Calculated properties

According to PBEsol+DMFT, Ag substituting for Al (next to 10 Al and 2 Mo) in MoAl5 (C2/c) (1 in 30) has a largest long-lived d-shell local moment in the paramagnetic state of 0.085 Bohr magnetons and a maximum equal-time d-shell moment of 1.729 Bohr magnetons.

According to PBEsol+DMFT, a Pb-on-Na substitution in NaLaNiWO6 (P21/m) (sublattice concentration 1/4) has a largest long-lived d-shell local moment in the paramagnetic state of 1.861 Bohr magnetons and a maximum equal-time d-shell moment of 1.908 Bohr magnetons.

According to PBEsol+DMFT, a neutral Nb-site vacancy (4-fold site) in Nb5Si2P (Fmmm) (32-atom supercell) has a largest long-lived d-shell local moment in the paramagnetic state of 0.076 Bohr magnetons and a maximum equal-time d-shell moment of 1.727 Bohr magnetons.

According to PBEsol+DMFT, ZrTiWTe6 (P312) has a largest long-lived d-shell local moment in the paramagnetic state of 0.119 Bohr magnetons, a maximum equal-time d-shell moment of 1.581 Bohr magnetons and a ratio of the quasiparticle effective mass to the band mass of 1.041.

According to PBEsol+DMFT, Hf4RuCo (P4/mmm) has a largest long-lived d-shell local moment in the paramagnetic state of 0.547 Bohr magnetons, a maximum equal-time d-shell moment of 1.506 Bohr magnetons and a ratio of the quasiparticle effective mass to the band mass of 1.321.

At the PBEsol+DMFT level, SrTa2Nb2O6 (P4/mmm) shows a largest long-lived d-shell local moment in the paramagnetic state of 0.000 Bohr magnetons and a maximum equal-time d-shell moment of 1.538 Bohr magnetons.

At the PBEsol+DMFT level, Zn substituting for Fe (site 2 of 3) in Hf6Fe5Ni (C2/m) (1 in 10) shows a largest long-lived d-shell local moment in the paramagnetic state of 0.391 Bohr magnetons and a maximum equal-time d-shell moment of 1.711 Bohr magnetons.

According to PBEsol+DMFT, the (010) surface of NiAgIn2 (Imm2) (4.3 Å film) has a largest long-lived d-shell local moment in the paramagnetic state of 0.094 Bohr magnetons, a maximum equal-time d-shell moment of 0.971 Bohr magnetons and a ratio of the quasiparticle effective mass to the band mass of 1.225.

According to PBEsol+DMFT, a Fe-on-Co substitution (6-fold site) in Mg2LaCo9 (R-3m) (doped with 11.1% iron) has a largest long-lived d-shell local moment in the paramagnetic state of 1.773 Bohr magnetons and a maximum equal-time d-shell moment of 2.290 Bohr magnetons.

According to PBEsol+DMFT, NiI3 (R-3) has a largest long-lived d-shell local moment in the paramagnetic state of 0.468 Bohr magnetons, a maximum equal-time d-shell moment of 1.088 Bohr magnetons and a ratio of the quasiparticle effective mass to the band mass of 1.468.

At the PBEsol+DMFT level, TiNb2Ga4 (I4/mmm) shows a largest long-lived d-shell local moment in the paramagnetic state of 0.160 Bohr magnetons, a maximum equal-time d-shell moment of 1.735 Bohr magnetons and a ratio of the quasiparticle effective mass to the band mass of 1.164.

According to PBEsol+DMFT, TaMoC2 (P2) has a largest long-lived d-shell local moment in the paramagnetic state of 0.136 Bohr magnetons, a maximum equal-time d-shell moment of 1.717 Bohr magnetons and a ratio of the quasiparticle effective mass to the band mass of 1.059.

According to PBEsol+DMFT, Co3NiSe4S4 (C2/m) has a largest long-lived d-shell local moment in the paramagnetic state of 0.101 Bohr magnetons, a maximum equal-time d-shell moment of 1.362 Bohr magnetons and a ratio of the quasiparticle effective mass to the band mass of 1.140.

According to PBEsol+DMFT, a (1 0 1)-oriented surface of Ti5In4Al (P4/mmm) (film thickness 8.7 Å) has a largest long-lived d-shell local moment in the paramagnetic state of 0.646 Bohr magnetons, a maximum equal-time d-shell moment of 1.810 Bohr magnetons and a ratio of the quasiparticle effective mass to the band mass of 1.391.

At the PBEsol+DMFT level, a Sc-on-Ti substitution in TiCu2 (Fd-3m) (sublattice concentration 1/8) shows a largest long-lived d-shell local moment in the paramagnetic state of 0.973 Bohr magnetons and a maximum equal-time d-shell moment of 1.855 Bohr magnetons.

At the PBEsol+DMFT level, a (1 1 0)-oriented surface of IrRh2Pt (P4/mmm) (film thickness 3.8 Å) shows a largest long-lived d-shell local moment in the paramagnetic state of 0.221 Bohr magnetons, a maximum equal-time d-shell moment of 1.316 Bohr magnetons and a ratio of the quasiparticle effective mass to the band mass of 1.180.

At the PBEsol+DMFT level, a Sn-on-Ga substitution in MoMnGaC (P-3m1) (sublattice concentration 1/8) shows a largest long-lived d-shell local moment in the paramagnetic state of 1.883 Bohr magnetons and a maximum equal-time d-shell moment of 2.554 Bohr magnetons.

At the PBEsol+DMFT level, a (0001)-oriented surface of TiCo3 (P63/mmc) (film thickness 10.3 Å) shows a largest long-lived d-shell local moment in the paramagnetic state of 0.575 Bohr magnetons, a maximum equal-time d-shell moment of 1.629 Bohr magnetons and a ratio of the quasiparticle effective mass to the band mass of 1.857.

According to PBEsol+DMFT, α-MoB2 (P6/mmm) has a largest long-lived d-shell local moment in the paramagnetic state of 0.134 Bohr magnetons and a maximum equal-time d-shell moment of 1.744 Bohr magnetons.

According to PBEsol+DMFT, a (10-10)-oriented surface of ZrNbMn4 (P-3m1) (film thickness 4.2 Å) has a largest long-lived d-shell local moment in the paramagnetic state of 3.737 Bohr magnetons and a maximum equal-time d-shell moment of 3.844 Bohr magnetons.

At the PBEsol+DMFT level, the (110) surface of TiTa2Te4 (C2/m) (3.5 Å film) shows a largest long-lived d-shell local moment in the paramagnetic state of 1.969 Bohr magnetons and a maximum equal-time d-shell moment of 2.279 Bohr magnetons.

According to PBEsol+DMFT, Fe16Al15Pt (Fm-3m) has a largest long-lived d-shell local moment in the paramagnetic state of 0.651 Bohr magnetons and a maximum equal-time d-shell moment of 1.759 Bohr magnetons.

According to PBEsol+DMFT, Mo2Ge3 (C2/m) has a largest long-lived d-shell local moment in the paramagnetic state of 0.091 Bohr magnetons and a maximum equal-time d-shell moment of 1.756 Bohr magnetons.

At the PBEsol+DMFT level, a (11-20)-oriented surface of KCrS2 (P-3m1) (film thickness 7.2 Å) shows a largest long-lived d-shell local moment in the paramagnetic state of 3.107 Bohr magnetons and a maximum equal-time d-shell moment of 3.309 Bohr magnetons.